| compound | space group | case | functional | remark | result |
|---|---|---|---|---|---|
| tetragonal Cs₂SeI₄ | I4/mmm | - | DFT (LDA) | - | enthalpy of formation -1.20 eV/atom |
| orthorhombic AlB₄N₅ | Imm2 | external pressure of 6 GPa | DFT-PBEsol | - | calculated smallest direct gap 3.078 eV |
| monoclinic In₂Al₃N₄Sb | Cm | - | r2SCAN-L | doubtful: it includes the strain energy of another functional's geometry | enthalpy of formation -0.56 eV/atom |
| rhombohedral Sr₃CuAg₂As₃ | R32 | - | DFT (r2SCAN) | - | lowest q = 0 optical phonon frequency ν_opt (minus sign if imaginary) 69.67 1/cm |
| rhombohedral SrThF₆ | R3̄ | - | hybrid DFT (HSE06) | without LO-TO splitting | highest Γ-point phonon frequency 560 1/cm |
| cubic MnFePtGa | F4̄3m | - | PBEsol+DMFT | - | max. long-lived d moment (PM state) 3.432 μ_B; maximum instantaneous local moment of a d shell 3.616 μ_B |
| tetragonal Sc₆CuAuIn₄ | I4/mmm | (001) plane strained biaxially by -1.5% | DFT-PBEsol | - | lowest q = 0 optical phonon frequency ν_opt (minus sign if imaginary) 32.22 1/cm |
| cubic YCo₄Ga | F4̄3m | -1% [001] uniaxial strain | hybrid DFT (HSE06) | - | lowest q = 0 optical phonon frequency ν_opt (minus sign if imaginary) 107.0 1/cm |
| orthorhombic BaCaZr₂O₆ | Imm2 | - | DFT (r2SCAN) | - | calculated bandgap energy 4.26 eV |
| orthorhombic B₂NP | Pmc2₁ | (100) plane strained biaxially by -2.4% | PBEsol on HSE06 bands + spin-orbit coupling | doubtful | 300 K electron mobility averaged over x, y and z 721.9 cm2/V·s; 300 K electron mobility averaged within the strain plane 312.3 cm2/V·s; electron mobility μ_e normal to the strain plane at 300 K 1541 cm2/V·s; isotropically averaged hole mobility (T = 300 K) 927.7 cm2/V·s; mean mobility of holes parallel to the strained plane at 300 K 467.2 cm2/V·s; hole drift mobility perpendicular to the plane of strain (T = 300 K) 1849 cm2/V·s |
| tetragonal Ba₂IrAgC | P4/mmm | - | DFT-PBEsol | without LO-TO splitting | highest Γ-point phonon frequency 736 1/cm |
| orthorhombic Sr₄NiPtCu₂P₄ | Imm2 | (001) plane strained biaxially by +1% | DFT (r2SCAN) | - | atomic volume 21.1 Å³/atom |